Calculated properties

Crystal  Symmetry  Case  Method  Remark  Result
FeAgC2O6  R-3  -  DFT (PBE)  not the ground state  magnetic moment 0.50 μB/atom
Sn2C3Si3  R3m  -  DFT (LDA)  -  mean atomic volume 15.1 Å^3/atom
MgZnO2  P4/mmm  +2% uniaxial strain along [100]  PET-OMAD-S (machine-learned potential)  -  total energy per atom referenced to zero strain 3.068 meV atom⁻¹; axial stress under uniaxial loading (tensile positive) 4.953 GPa
Sn5MgO6  P4mm  biaxial ε∥ = +2.4%, (001) plane  PBE+D3  -  computed energy gap 0.79 eV